First-principles data

| crystal | case | method | remark | result |
|---|---|---|---|---|
| vacuum-separated Hf0.5Zr0.5O2 (110) slab containing 8 cation planes and constructed from the non-centrosymmetric orthorhombic structure (space group Pca2_1) | [001] polar axis, Hf and Zr on alternating atomic planes, H2O adsorbed on both surfaces at 5 per 37 Å² each | r2SCAN+rVV10 | not checked against measurements | mean bond length of OH bound to 3 cations (at the surface) 2.24 Å; mean Bader charge of OH bound to 3 cations (at the surface) -0.69 e; mean Bader charge of H2O bound to no cations (at the surface) -0.01 e; mean bond length of H2O bound to 1 cation (at the surface) 2.22 Å; mean Bader charge of H2O bound to 1 cation (at the surface) -0.01 e |
| vacuum-separated HfO2 (110) slab containing 8 cation planes and constructed from the non-centrosymmetric orthorhombic structure (space group Pca2_1) | top and bottom surfaces each with 2 adsorbed H2O per 36 Å² cell, polar direction c | r2SCAN+rVV10 | not checked against measurements | mean bond length of OH bound to 3 cations (at the surface) 2.25 Å; mean Bader charge of OH bound to 3 cations (at the surface) -0.68 e |
| freestanding (110)-oriented monoclinic ZrO2 (P21/c) thin film with a thickness of 8 cation layers | 3 HCl adsorbed on each surface per 39 Å² cell | r2SCAN+rVV10 | not checked against measurements | mean bond length of OH bound to 3 cations (at the surface) 2.28 Å; mean Bader charge of OH bound to 3 cations (at the surface) -0.68 e; mean bond length of H2O bound to 1 cation (at the surface) 2.17 Å; mean Bader charge of H2O bound to 1 cation (at the surface) -0.01 e |